Calculated properties

At the r2SCAN level, Bi2CdO2Se2 in P42/nmc shows a nearest-neighbour Bi–O distance of 2.32 Å and a nearest-neighbour Cd–Se distance of 2.66 Å.

At the r2SCAN level, Hf2ZnAl2 in C2/m shows a ratio of absorption cross-section to particle volume for a small sphere suspended in water at wavelengths of 400 to 700 nm of 16 μm²/μm³ and a ratio of absorption cross-section to particle volume for a small sphere suspended in water at wavelengths of 700 to 1350 nm of 5.8 μm²/μm³.

At the r2SCAN level, CuTi4Zr in P4/mmm, No. 123 shows a Zr 4d contribution to N(E_F) in states per eV per Zr atom of 1.21, a Ti 3d contribution to N(E_F) in states per eV per Ti atom of 0.72 and a Cu 3d contribution to N(E_F) in states per eV per Cu atom of 0.077.

According to r2SCAN, Mo3Nb4Ta in P4/mmm, No. 123 has a formation energy of -0.10 eV per atom.

At the r2SCAN level, Zr2ZnSb3 in P-4m2 shows an avg. Bader vol. (Zr) of 15.6 Å^3, an avg. Bader vol. (Zn) of 17.1 Å^3 and an avg. Bader vol. (Sb) of 29.1 Å^3.

At the r2SCAN level, GaHf4P in P4/mcc, No. 124 shows a Hf 5d contribution to N(E_F) in states per eV per Hf atom of 0.42, a Ga 4s contribution to N(E_F) in states per eV per Ga atom of 0.012, a Ga 4p contribution to N(E_F) in states per eV per Ga atom of 0.18 and a P 3p contribution to N(E_F) in states per eV per P atom of 0.076.

At the r2SCAN level, RuBiSe in P21/c, No. 14 shows an energy separation ΔE to the next valence band of 0.01 eV.

According to r2SCAN, GaCuHf in P-6m2, No. 187 has a volume per atom of 16.1 A^3/atom.

At the r2SCAN+rVV10 level, RhLa2Se in R-3m, No. 166 shows an intensity reflection coefficient at 450 nm of 41 %, an intensity reflection coefficient at 550 nm of 39 %, an intensity reflection coefficient at 633 nm of 33 % and an intensity reflection coefficient at 650 nm of 32 %.

According to r2SCAN+rVV10, Np2LiRb2S6 in C2/m, No. 12 has a V_zz(Rb) of -6.02 ×10²¹ V/m², a η of the EFG at Rb of 0.34, an absolute value of eQV_zz/h at the rubidium nucleus of 19.4 MHz, a Rb NQR frequency ν_NQR (highest line) of 9.89 MHz, a V_zz(Li) of 0.033 ×10²¹ V/m² and a η of the EFG at Li of 0.21.

According to r2SCAN, Ga2IrRhLi4 in P-4m2, No. 115 has an unscreened Drude plasma energy of 6.10 eV, a lowest bare plasma energy over all polarisations of 5.92 eV, a lowest-energy plasmon of 5.87 eV, a negative of the ratio of the real to the imaginary part of the permittivity at 633 nm of 0.66, an absorptance averaged over the solar spectrum in the opaque limit of 29 % and a VLT (10 nm film) of 30 %.

According to r2SCAN, marcasite LiO2 in Pnnm has a stiffness matrix element C44 of 21.5 GPa, a stiffness matrix element C55 of 37.7 GPa and a stiffness matrix element C66 of 61.3 GPa.

According to r2SCAN+rVV10, Y4Te7 in P-42m has a bulk modulus B of 61 GPa.

According to r2SCAN, AlCuCa2 in Amm2, No. 38 has a V_zz(Cu) of -2.72 ×10²¹ V/m², a η of the EFG at Cu of 0.83, an absolute value of eQV_zz/h at the copper nucleus of 14.5 MHz, a Cu NQR frequency ν_NQR (highest line) of 8.01 MHz, a V_zz(Al) of -0.89 ×10²¹ V/m² and a η of the EFG at Al of 0.08.

According to r2SCAN, In2ScY in P4/mmm, No. 123 has a volume per atom of 24.4 A^3/atom.

According to r2SCAN, IrMnSrGe2 in I-4m2, No. 119 has a nearest-neighbour Ir–Ge distance of 2.49 Å, a nearest-neighbour Mn–Ge distance of 2.49 Å and a nearest-neighbour Sr–Ge distance of 3.25 Å.